Computed values

| Compound | System | Theory | Remark | Correlation energy U including structural relaxation [eV] |
|---|---|---|---|---|
| nitrogen substituting for oxygen in amorphous InGaZnO<sub>4</sub> with a low density of 5.24 g/cm³ | on a fourfold-coordinated O site with Ga (1.86, 1.90 Å) and Zn (2.03, 2.27 Å) neighbors in the defect-free host | DD-PBE0 | a learned potential made the glass; not checked against measurements, and a related check on crystals missed; a single hole may be bound too weakly; one site in one model; includes a lasting rearrangement of the glass | 0.30 |